Calculated properties

At the mTASK level, monoclinic AlLaSeS (Pm, monoclinic) shows a directional harmonic mean hole mass ⟨1/mh*⟩⁻¹ of 0.625 m_e. At the HSE06 level, tetragonal CdCaF4 (I41/amd, tetragonal) (remark: doubtful) shows a directional harmonic mean hole mass ⟨1/mh*⟩⁻¹ of 2.879 m_e. According to r2SCAN+rVV10, LiCuGa2Se2S2 (C2) has a directional harmonic mean hole mass ⟨1/mh*⟩⁻¹ of 0.530 m_e and an enthalpy of mixing ΔH_mix from the I-4 end members LiCuGa2Se4 and LiCuGa2S4 of 5.323 meV/atom. According to r²SCAN, Na2CdGeSe4 (I-42m) has a directional harmonic mean hole mass ⟨1/mh*⟩⁻¹ of 0.938 m_e. At the AM05 level, tetragonal Ga2RbCsO4 (I-4, tetragonal) shows a directional harmonic mean hole mass ⟨1/mh*⟩⁻¹ of 2.402 m_e. At the r2SCAN+D3(BJ) level, orthorhombic Y2La2O4TeSe (Amm2, orthorhombic) shows a directional harmonic mean hole mass ⟨1/mh*⟩⁻¹ of 0.578 m_e, a Γ-point frequency of the computational cell's topmost phonon branch of 582.6 cm-1 and an enthalpy of mixing ΔH_mix from the I4mm end members LaYO2Te and LaYO2Se of 7.079 meV/atom. According to LDA (VWN), monoclinic Bi2S2Te (C2/m, monoclinic) has a directional harmonic mean hole mass ⟨1/mh*⟩⁻¹ of 0.967 m_e. At the MS-PBEl level, Na2CdTiO4 (I-4) shows a directional harmonic mean hole mass ⟨1/mh*⟩⁻¹ of 3.007 m_e. At the PBEsol level, tetragonal Sc2MgSe4 (I-42m, tetragonal) shows a directional harmonic mean hole mass ⟨1/mh*⟩⁻¹ of 1.481 m_e, an arithmetic mean of the Voigt and Reuss shear moduli of 7.39 GPa, an E_VRH of 20.07 GPa, an elastic stiffness coefficient c11 of 28.51 GPa and an elastic stiffness coefficient c12 of 23.76 GPa. According to r²SCAN, rhombohedral B2Ga2Al3P7 (R3m, rhombohedral) has a directional harmonic mean hole mass ⟨1/mh*⟩⁻¹ of 0.292 m_e. According to WC, Hf2N2S (I4/mmm) has a directional harmonic mean hole mass ⟨1/mh*⟩⁻¹ of 0.667 m_e. At the TASK level, Ba2PI (P-3m1) shows a directional harmonic mean hole mass ⟨1/mh*⟩⁻¹ of 2.201 m_e. According to PBEsol, orthorhombic GeSSe (I212121, orthorhombic) (remark: doubtful) has a directional harmonic mean hole mass ⟨1/mh*⟩⁻¹ of 0.483 m_e. At the HLE17 level, cubic SnSrF6 (Fm-3m, cubic) (remark: doubtful) shows a directional harmonic mean hole mass ⟨1/mh*⟩⁻¹ of 8.252 m_e. According to LDA, LaNiSb (F-43m) has a directional harmonic mean hole mass ⟨1/mh*⟩⁻¹ of 0.263 m_e, an arithmetic mean of the Voigt and Reuss shear moduli of 41.86 GPa, an E_VRH of 109.7 GPa, an elastic stiffness coefficient c11 of 211.9 GPa and an elastic stiffness coefficient c12 of 38.17 GPa. At the PBEsol level, cubic RhLaLiSb (F-43m, cubic) (remark: doubtful) shows a directional harmonic mean hole mass ⟨1/mh*⟩⁻¹ of 0.353 m_e.